DFT results

| Crystal | Symmetry | Case | Method | Remark | Result | experimental value |
|---|---|---|---|---|---|---|
| Ba$_{3}$SiSe$_{2}$S$_{2}$O | Cm | - | HSE | doubtful: it includes the strain energy of another functional's geometry | mixing energy relative to Ba$_{3}$SiS$_{4}$O and Ba$_{3}$SiSe$_{4}$O in the R3m structure -6.042 meV/atom | - |
| In$_{5}$N$_{3}$P$_{2}$ | R3m | - | r2SCAN+SOC | - | near-Fermi-level density of states (DOS, window half-width ≈ 0.2 eV) 0.065 states/eV per atom | - |
| CaAuAs | P$\bar{6}$2m | - | GGA-PBEsol | - | ρ 8.451 g/cm3; average nearest-neighbor distance 2.762 Å; lattice parameter a 7.087 Å; c-axis lattice parameter 4.228 Å; shortest Au–X distance (X any atom) 2.668 Å | - |
| LiO | P$\bar{6}$2m | - | r²SCAN | - | lowest zone-center optical phonon frequency (negative if imaginary) 106.7 cm-1; average κ$_{L}$ at room temperature 7.940 W/m-K; κ$_{L}$ perpendicular to c at room temperature 6.803 W/m-K; c-axis lattice thermal conductivity at room temperature 10.21 W/m-K; orientation-averaged phonon thermal conductivity at room temperature for isotopically pure material 7.976 W/m-K | - |
| tetradymite-type Bi2Te2Se | R-3m | +3% uniaxial strain along [1-100] | DFT-LDA | - | lowest zone-center optical phonon frequency (negative if imaginary) 41.73 cm-1 | - |
| antiperovskite Ca3SnO | Pm-3m | -4.5% uniaxial strain along [111], other dimensions held | CHGNet 0.3.0 (machine-learned potential) | without LO-TO splitting | highest optical phonon frequency at Γ 201 cm-1 | - |
| Li$_{2}$ZnBr$_{2}$Cl$_{2}$ | Cmm2 | - | GGA-PBEsol | - | bulk modulus K 16 GPa | - |
| VAl$_{2}$ | Cmmm | lattice parameters set to TiAl$_{2}$ values | GGA-PBEsol | - | near-Fermi-level density of states (DOS, window half-width ≈ 0.2 eV) 0.807 states/eV per atom; isotropically averaged Drude plasma energy 3.493 eV; orientation-averaged ρλ product 12.31 10⁻¹⁶ Ω m² | - |
| CsLiSeO$_{4}$ | F$\bar{4}$3m | - | MN15-L | doubtful | hole conductivity effective mass (directional harmonic mean) 2.753 m₀ | - |
| BeZn3S2TeSe | Amm2 | - | GGA-PBEsol | - | E$_{f}$ -0.67 eV per atom | - |
| CaTlSbBr$_{2}$Cl$_{4}$ | C2 | - | r²SCAN | - | theoretical lowest direct bandgap 3.412 eV | - |
| pyrite-type PtP$_{2}$ | - | - | r²SCAN | - | lowest zone-center optical phonon frequency (negative if imaginary) 129.1 cm-1; average κ$_{L}$ at room temperature 63.86 W/m-K; orientation-averaged phonon thermal conductivity at room temperature for isotopically pure material 66.80 W/m-K | thermal conductivity = 0.26 W/(cm K) (polycrystal, 300 K, hot-pressed) |
| Ta$_{4}$W | R$\bar{3}$m | ε_[11$\bar{2}$0] = -4.5%, uniaxial | HSE | - | lowest zone-center optical phonon frequency (negative if imaginary) 127.1 cm-1 | - |
| CsLiTeBr$_{5}$Cl | P1 | - | HSE | doubtful: it includes the strain energy of another functional's geometry | mixing energy relative to CsLiTeCl$_{6}$ and CsLiTeBr$_{6}$ in the P312 structure 0.055 meV/atom | - |
| HfPb$_{2}$GeO$_{8}$ | Pmmm | - | CAM-B3LYP | - | theoretical electronic band gap 4.35 eV | - |
| NbPt$_{4}$ | I4/m | - | PET-OMat-S (machine-learned potential) | - | volume per atom 15.9 Å3/atom | - |